{"compound": "wolframite-type indium niobate", "system": "substitutional P on the O site (P_O) (next to 1 Nb), 1/16 substitution", "method": "HLE17", "net spin magnetization integrated over the cell [μB]": 1.001, "maximum atom-resolved spin moment [μB]": 0.437}
{"compound": "CdZnGeO₄", "space_group": "Cm, monoclinic", "system": "neutral F interstitial (Fᵢ), supercell of 28 atoms", "method": "r2SCAN meta-GGA", "net spin magnetization integrated over the cell [μB]": 1, "maximum atom-resolved spin moment [μB]": 0.139}
{"compound": "CsCaHF₂", "space_group": "P4/mmm, tetragonal", "system": "substitutional Na on the Ca site (Na_Ca), 1/6 substitution", "method": "BEEF-vdW", "net spin magnetization integrated over the cell [μB]": 0.998, "maximum atom-resolved spin moment [μB]": 0.104}
{"compound": "Al₃As₂Sb", "space_group": "Pm, monoclinic", "system": "neutral vacant As site (Va_As) (site 1 of 4), supercell of 48 atoms", "method": "r2SCAN meta-GGA", "remark": "doubtful", "net spin magnetization integrated over the cell [μB]": 0.500, "maximum atom-resolved spin moment [μB]": 0.064}
{"compound": "stannite Cu₂MnGeSe₄", "system": "neutral O interstitial (Oᵢ), supercell of 32 atoms", "method": "HSE06 hybrid DFT", "net spin magnetization integrated over the cell [μB]": 20, "maximum atom-resolved spin moment [μB]": 4.516}
{"compound": "Hf2Fe7", "space_group": "C2/m", "system": "neutral O interstitial, 36-atom cell", "method": "HSE06 hybrid DFT", "net spin magnetization integrated over the cell [μB]": 67.85, "maximum atom-resolved spin moment [μB]": 3.028}
{"compound": "orthorhombic perovskite yttrium scandate", "system": "substitutional Ti on the Sc site (Ti_Sc), 1/8 substitution", "method": "r²SCAN+D3(BJ)-ATM", "net spin magnetization integrated over the cell [μB]": 1, "maximum atom-resolved spin moment [μB]": 0.698}
{"compound": "SrGaAlS₄", "space_group": "P4/nbm, tetragonal", "system": "substitutional Sn on the Al site (Sn_Al), 1/4 substitution", "method": "DFT (PBEsol)", "net spin magnetization integrated over the cell [μB]": 1, "maximum atom-resolved spin moment [μB]": 0.176}
{"compound": "silica", "space_group": "P2₁2₁2₁, orthorhombic", "system": "substitutional Li on the Si site (Li_Si) (site 1 of 2), 1/8 substitution", "method": "DFT-LDA", "net spin magnetization integrated over the cell [μB]": 3, "maximum atom-resolved spin moment [μB]": 0.398}
{"compound": "NpAsTe", "space_group": "P4/nmm, tetragonal", "system": "substitutional Sb on the Te site (Sb_Te), doped with 12.5% antimony", "method": "HISS", "net spin magnetization integrated over the cell [μB]": 28.36, "maximum atom-resolved spin moment [μB]": 3.696}
{"compound": "Sn₃GeS₃Se₅", "space_group": "P3m1, trigonal", "system": "substitutional Cr on the Sn site (Cr_Sn) (site 2 of 3), 1/12 substitution", "method": "rVV10", "remark": "doubtful: it relaxed to a cell whose proportions differ from the given one's by over 8%", "net spin magnetization integrated over the cell [μB]": 2.5, "maximum atom-resolved spin moment [μB]": 2.635}
{"compound": "Zr₃GeO₈", "space_group": "I-42m, tetragonal", "system": "substitutional La on the Zr site (La_Zr) (4-fold site), 1/6 substitution", "method": "DFT (PBEsol)", "net spin magnetization integrated over the cell [μB]": 0.978, "maximum atom-resolved spin moment [μB]": 0.100}
{"compound": "rock salt lead selenide", "system": "substitutional Ti on the Pb site (Ti_Pb), 1/16 substitution", "method": "r2SCAN meta-GGA", "remark": "doubtful: the moment doesn't fit the electron count, so bands are partly filled on this k-mesh", "net spin magnetization integrated over the cell [μB]": 1.623, "maximum atom-resolved spin moment [μB]": 1.366}
{"compound": "Ba₄NiSbO₈", "space_group": "P2/m, monoclinic", "system": "substitutional Lu on the Ba site (Lu_Ba) (site 2 of 2), 1/8 substitution", "method": "TASK", "net spin magnetization integrated over the cell [μB]": 3.001, "maximum atom-resolved spin moment [μB]": 1.379}
{"compound": "ilmenite-type magnesium metagermanate", "system": "substitutional P on the Mg site (P_Mg), 1/8 substitution", "method": "r2SCAN meta-GGA", "net spin magnetization integrated over the cell [μB]": 0.999, "maximum atom-resolved spin moment [μB]": 0.368}
{"compound": "KCuTe", "space_group": "P63/mmc", "system": "Cd substituting for Cu, 1 in 8", "method": "BEEF-vdW", "remark": "doubtful: the moment doesn't fit the electron count, so bands are partly filled on this k-mesh", "net spin magnetization integrated over the cell [μB]": 0.555, "maximum atom-resolved spin moment [μB]": 0.061}